[DFT (PBE)] MoN in P63/mmc, -0.8% uniaxial strain along [11-20]: near-Fermi-level density of states (DOS, window half-width ≈ 0.2 eV) = 0.382 states/eV per atom
[DFT (PBEsol)] Cd₂YCP in P4mm, with the lattice vectors of Mg₂YCP: near-Fermi-level density of states (DOS, window half-width ≈ 0.2 eV) = 0.210 states/eV per atom
[r2SCAN+rVV10] CoNiSn4 in R-3m: near-Fermi-level density of states (DOS, window half-width ≈ 0.2 eV) = 0.302 states/eV per atom
[DFT (PBE)] ScNi₅ in P6/mmm: near-Fermi-level density of states (DOS, window half-width ≈ 0.2 eV) = 0.996 states/eV per atom, spin polarization near the Fermi level = -30.30 %, largest on-site spin moment = 0.367 Bohr magnetons
[WC] TiTaN₂ in P6̄m2, at 2 GPa: near-Fermi-level density of states (DOS, window half-width ≈ 0.2 eV) = 0.425 states/eV per atom, mean Fermi speed = 3.967 10⁵ m/s
[WC] Heusler LuCu2In in Fm-3m, +2.25% shear strain between [110] and [001]: near-Fermi-level density of states (DOS, window half-width ≈ 0.2 eV) = 0.328 states/eV per atom, mean Fermi speed = 7.149 10⁵ m/s
[PBE+SOC] AgNiAsBr in R3m, at 1.5 GPa: near-Fermi-level density of states (DOS, window half-width ≈ 0.2 eV) = 0.648 states/eV per atom, mean Fermi speed = 3.302 10⁵ m/s
[DFT (PBE)] LuRh₃B₂ in P6/mmm: near-Fermi-level density of states (DOS, window half-width ≈ 0.2 eV) = 0.393 states/eV per atom